Simulation summary

1. Ti2AlC (P6_3/mmc), Mg diffusing by the vacancy mechanism, replacing aluminum, with an aluminum-site vacancy as its partner: DFT (r2SCAN) magnetic moment of Mg in the lowest-energy state 0 Bohr magnetons, ΔV_rel (ground state) 5.2 Å^3, closest Mg-Ti contact in the lowest-energy structure 2.93 Å, closest Mg-Al contact in the lowest-energy structure 3.04 Å
2. Ta2AlC (P63/mmc), added Mg atom, having taken the site of one Al, which it pushed off: DFT (r2SCAN) Mg magnetic moment 0 Bohr magnetons, defect relaxation volume 15.7 Å^3, closest Mg-Al contact 2.82 Å, closest Mg-Ta contact 2.89 Å
3. VN (P-6m2), diffusion of interstitial Mg: DFT (r2SCAN) magnetic moment of Mg in the lowest-energy state 0 Bohr magnetons, ΔV_rel (ground state) 15.7 Å^3, closest Mg-N contact in the lowest-energy structure 1.78 Å, closest Mg-V contact in the lowest-energy structure 2.21 Å
4. Ti2AlN (P6_3/mmc), Mg diffusing by the vacancy mechanism, replacing aluminum, with an aluminum-site vacancy as its partner: DFT (r2SCAN) magnetic moment of Mg at the transition state 0 Bohr magnetons, relaxation volume at the saddle point 7.5 Å^3, closest Mg-Ti contact in the saddle-point configuration 2.86 Å, closest Mg-Al contact in the saddle-point configuration 2.96 Å
5. Zr (P6_3/mmc), Mg_Zr center: DFT (r2SCAN) Mg magnetic moment 0 Bohr magnetons, defect relaxation volume -2.9 Å^3, closest Mg-Zr contact 3.18 Å